DFT results

- WO2F2 (Cc), sheet, 1 layer: rev-vdW-DF2 ionization energy 9.03 eV
- (010)-oriented SrCaHgP2 surface (#36), 8.3 Å film: sX-LDA ionization energy 2.93 eV
- francium astatide (FrAt) (#221), (110) slab, 6.6 Å film: HSE06 ionization energy 5.37 eV
- strontium orthovanadate (Sr3V2O8) (#5), (100) slab, 8.7 Å film: BLYP ionization energy 5.25 eV
- ZrTi2SnSe8, neutral V_Ti in a sheet, 24-atom cell: mTASK ionization energy 6.04 eV
- (100)-oriented Ba2PbF6 surface (#71), 4.3 Å film: PBEsol ionization energy 6.11 eV
- (110)-oriented Ca2MgWN4 surface (#31), 9.5 Å film: optB86b-vdW ionization energy 3.75 eV
- (100)-oriented ordered PbS0.5Se0.5 surface (#129), 13.0 Å film: HSE03 ionization energy 4.77 eV
- CdSnAsSb (Cc), (010) surface, 13.4 Å film: PBEsol ionization energy 4.75 eV
- (10-11)-oriented Na2ThAs2 surface (#164), 10.3 Å film: r2SCAN+SOC ionization energy 4.57 eV
- (11-20)-oriented YAlCO surface (#166), 5.2 Å film: r2SCAN ionization energy 3.34 eV
- Cd3SSe2 (Cc), (010) surface, 19.1 Å film: PBEsol ionization energy 5.73 eV